GFN1-xTB (tight binding) predicts that SnGeSi<sub>6</sub> (Cm, #8) (Cm order with 67% unlike pairs) has a total-energy difference E − E(ordered P-42m) of 4.745 meV/atom.